First-principles data

GaInZnO4 in R3m, No. 160, point defect Fe_Zn, ordered cell, q = +1, 5 unpaired spins, no phonon-electron scattering, isotropic average by r2SCAN + T-matrix and Boltzmann transport (remark: this method missed its lab check on dopants that give free carriers; the defect's scattering is probably a little low; leaves out scattering by the defect's spin or reorientation; the real, disordered material conducts heat much less well) => concentration of defects at which the phonon thermal conductivity at 300 K falls by 10% 2.9e+20 cm^-3
AlI2* → AlI* + I* on Cu(111) by rev-vdW-DF2 (remark: this method puts whole depositions too far uphill) => ΔrE for separately adsorbed species -0.12 eV
CdTe in F-43m, No. 216, (111)[11-2] shear loading, all other σij = 0 by r2SCAN => strain normal to the shear plane at 42% shear strain -3.5 %, strain normal to the shear plane at 45.5% shear strain -3.9 %, strain normal to the shear plane at 49% shear strain -4.3 %, strain normal to the shear plane at 51.3% shear strain -4.6 %, strain normal to the shear plane at 52.5% shear strain -4.7 %, strain normal to the shear plane at 54.2% shear strain -4.9 %
MoS2 in P63/mmc, No. 194, 2H phase, stretched in the [2-1-10] direction, transverse and shear stresses relaxed by r2SCAN+rVV10 => ΔV/V0 at 15% tensile strain 6.3 %
amorphous oxide with a metal composition of In:Ga:Zn = 1:2:1, O atom (neighbours Ga at 1.91 Å (which has 5 O), Ga at 1.94 Å (4 O), Zn at 2.04 Å (4 O), In at 2.14 Å (6 O)), melt-quench model no. 4, without defects, 1 eV smearing, energy calibration from the experimental ZnO peak position by r2SCAN with a full core hole (remark: not checked against measurements; a learned potential made the glass) => O K-edge XANES peak height (absolute cross section, peak 1 of 3) 1.27 Mb, σ_peak (O K-edge, 2nd of 3 peaks) 0.44 Mb, O K-edge XANES intensity at the top of peak 3 of 3 (as a cross section) 0.42 Mb
elementary step cyclo[C(CH2CH2)CHCHCHCHCH]* + O* -> cyclo[C(CHCH2)CHCHCHCHCH]* + OH* on the Ru(10-15) surface by RPBE//rev-vdW-DF2 (remark: a lower path, on which other bonds change too, may exist) => Ea relative to separately adsorbed reactants 2.13 eV
2-cation-layer unsupported (101) slab of polar Pmn2_1 HfO2, bare slab, face polarity assigned from the unrelaxed cut, indices in the 3.4 × 5.1 × 3.8 Å basis by r2SCAN on r2SCAN+rVV10 geometries (remark: not checked against measurements; the film left that phase as it relaxed, and what it became depends on the search) => slab energy in excess of the bulk crystal divided by the total area of both surfaces 1.359 J/m², excess energy over the monoclinic bulk crystal (space group P21/c) 1233.5 meV per cation, vacuum level offset ΔE_vac (positive polar face minus negative polar face) 0.00 eV
InP in F-43m, No. 216, tensile axis ∥ [221], all other σij = 0 by PBEsol => true tensile stress at 15% strain 10.8 GPa, true tensile stress at 17.5% strain 11.5 GPa, true tensile stress at 20% strain 11.8 GPa, true tensile stress at 20.6% strain 11.8 GPa, true tensile stress at 21.2% strain 11.7 GPa, true tensile stress at 21.9% strain 11.5 GPa